Calculated properties

[PBEsol] Cu₂SiS₃, (010) thin film, ≈11-Å-thick layer with the outermost S substituted by O, indices in the ordered crystal's lattice basis: conduction band minimum below the vacuum level = 4.26 eV
[vdW-DF2] tetragonal Zn₅SeTe₄(100) (space group I4̄m2, tetragonal), thickness t = 8.5 Å: conduction band minimum below the vacuum level = 4.14 eV
[HSEsol+SOC] monoclinic LuYO₄(010) (space group Cm, monoclinic), thickness t = 7.3 Å: conduction band minimum below the vacuum level = 1.21 eV
[r2SCAN] trigonal Mg₂PbS₃(112̄0) (space group P3̄m1, trigonal), thickness t = 3.8 Å: conduction band minimum below the vacuum level = 2.86 eV
[r²SCAN+D3(BJ)] triclinic CuC₂NH₂Br (space group P1̄, triclinic), nanosheet, 1-layer: conduction band minimum below the vacuum level = 3.68 eV
[PBEsol] monoclinic In₂Ga₂S₃Se₃(100) (space group C2, monoclinic), thickness t = 9.5 Å: conduction band minimum below the vacuum level = 5.01 eV
[HSE06] KCuTe, (112̄0) thin film, ≈11-Å-thick layer with the outermost K substituted by Cs, indices in the ordered crystal's lattice basis: conduction band minimum below the vacuum level = 1.64 eV
[HSE06+D3] Hf3TiS6Se2 (space group Cm), sheet, 1 layer: conduction band minimum below the vacuum level = 5.18 eV